Simulation summary

## substrate-free HfO₂ film 6 cation layers thick, cut parallel to the (001) plane of the antipolar Pbca crystal, indexing cell: 10.0 × 5.2 × 5.0 Å, surfaces: bare, defects per 52 Å² cell: 2 Gd_Hf and 1 V_O, dopant position: second cation layer
LDA on r2SCAN+rVV10 geometries results
remark: the same calculation in r2SCAN+rVV10 missed its lab check; includes a move of the O vacancy to the surface; includes a rearrangement of a face with the dopants in the middle
segregation energy from the film's middle (negative if favorable): -0.291 eV per Gd